Crystal & Case & Functional & Remark & Activation barrier relative to the adsorbed reactant [eV] \\
\hline
the reaction Ru(acac)(CO)2* → Ru(acac)(CO)* + CO* on Ru(0001) & acac: acetylacetonate & rev-vdW-DF2 & this method missed its lab check & 0.37 \\
the reaction cyclo[C(CCH)CCHCHCHCH]* → cyclo[C(C)CCHCHCHCH]* + CH* on Mo(110) precovered with 10.7 O per nm² & 1.12 nm² cell & rev-vdW-DF2 & this method missed its lab check on clean surfaces' barriers; the layer rearranges into a higher form than its reference, and a lower one may exist; the layer has a lower arrangement that the search missed; the barrier may be too high, as the path starts above the reactants' lowest state & 1.40 \\